DFT results

Q: What does PET-OMat-S (machine-learned potential) give for Cs3Bi2Br9 [P-3m1] (+1.5% biaxial strain in the (0001) plane)?
A: The E_strain is 0.925 meV/atom and the average of the two in-plane principal stresses (tension taken as positive) is 0.233 GPa.